Computed values

crystal & case & method & remark & segregation energy E_seg (zero: solute substituting in bulk IrAl, negative: bound) [eV] \\
\hline
IrAl (CsCl prototype), Σ3 (111)[1-10] symmetric tilt grain boundary, Co on Ir site & substituting on the most open Ir site, one solute atom per 0.62 nm² & DFT-r2SCAN & not checked against measurements & 0.35 \\
S in place of Ir at the IrAl(110) / TaN(0001) (WC-type, Ta-terminated) coincidence interface & substituting on the most compressed Ir site, one solute atom per 1.14 nm², matched at 9:16 surface cells, rotated by 5.9°, TaN strained by -0.4% and -4.2% & DFT-r2SCAN & not checked against measurements; an idealized interface, with no sites tried inside the TaN & 0.35 \\